First-principles data

## Ga<sub>2</sub>SbP [I-42d], P on the Ga site, at the defect's most favorable μ limit
r2SCAN with HSE06 band edges results
formation energy with Fermi level in mid gap: 2.64 eV

## (001)-oriented PtPdSr surface [Imma], a half-occupied layer of Pd termination above Sr
DFT-r2SCAN results
outer atoms move out from slab middle (Pd): -0.21 Å

## (103)-oriented Y<sub>2</sub>Ba<sub>3</sub>O<sub>6</sub> surface [I4/mmm], Ba termination above 2 O, from the bulk band edges
DFT-r2SCAN results
ionization energy: 3.2 eV

## strontium hexafluoroaurate(V) (SrAu<sub>2</sub>F<sub>12</sub>) [P-4m2]
r2SCAN+rVV10 results
theoretical layer band gap: 2.59 eV
theoretical layer band gap with spin-orbit coupling: 2.48 eV